DFT results

HfPtSi2 in Cmcm / DFT (r2SCAN) / plasma frequency 3.36 eV / rms Fermi velocity 6.70 ×10⁵ m/s / resistivity times mean free path 31.3 ×10⁻¹⁶ Ω m² / lowest plasma frequency 2.63 eV / highest plasma frequency 3.76 eV / resistivity times mean free path along best axis 24.9 ×10⁻¹⁶ Ω m²
orthorhombic Ca2Ni3Sn2 in Pmma, orthorhombic / DFT (r2SCAN) / plasma frequency 2.86 eV / rms Fermi velocity 3.36 ×10⁵ m/s / resistivity times mean free path 22.2 ×10⁻¹⁶ Ω m² / lowest plasma frequency 1.30 eV / highest plasma frequency 3.61 eV / resistivity times mean free path along best axis 14.6 ×10⁻¹⁶ Ω m²
tetragonal Nb6MnRh in I4/mmm, tetragonal / DFT (r2SCAN) / plasma frequency 3.73 eV / rms Fermi velocity 3.90 ×10⁵ m/s / resistivity times mean free path 15.3 ×10⁻¹⁶ Ω m² / lowest plasma frequency 2.69 eV / highest plasma frequency 4.15 eV / resistivity times mean free path along best axis 12.6 ×10⁻¹⁶ Ω m²
MgZr2Ta in Pmmm / DFT (r2SCAN) / plasma frequency 4.33 eV / rms Fermi velocity 3.61 ×10⁵ m/s / resistivity times mean free path 10.5 ×10⁻¹⁶ Ω m² / lowest plasma frequency 3.32 eV / highest plasma frequency 5.26 eV / resistivity times mean free path along best axis 7.02 ×10⁻¹⁶ Ω m²
La6RhAg5 in Cmmm / DFT (r2SCAN) / plasma frequency 3.64 eV / rms Fermi velocity 3.88 ×10⁵ m/s / resistivity times mean free path 15.5 ×10⁻¹⁶ Ω m² / lowest plasma frequency 3.23 eV / highest plasma frequency 4.02 eV / resistivity times mean free path along best axis 12.8 ×10⁻¹⁶ Ω m²
tetragonal RhPd2Al3 in P4/mmm, tetragonal / DFT (r2SCAN) / plasma frequency 6.23 eV / rms Fermi velocity 8.72 ×10⁵ m/s / resistivity times mean free path 11.9 ×10⁻¹⁶ Ω m² / lowest plasma frequency 6.20 eV / highest plasma frequency 6.24 eV / resistivity times mean free path along best axis 11.3 ×10⁻¹⁶ Ω m²
Zr2TaZn in P4/mmm / DFT (r2SCAN) / plasma frequency 4.88 eV / rms Fermi velocity 4.21 ×10⁵ m/s / resistivity times mean free path 9.34 ×10⁻¹⁶ Ω m² / lowest plasma frequency 3.63 eV / highest plasma frequency 5.40 eV / resistivity times mean free path along best axis 7.74 ×10⁻¹⁶ Ω m²
orthorhombic La2AuZn3 in Pmm2, orthorhombic / DFT (r2SCAN) / plasma frequency 3.70 eV / rms Fermi velocity 3.84 ×10⁵ m/s / resistivity times mean free path 15.1 ×10⁻¹⁶ Ω m² / lowest plasma frequency 3.57 eV / highest plasma frequency 3.82 eV / resistivity times mean free path along best axis 13.4 ×10⁻¹⁶ Ω m²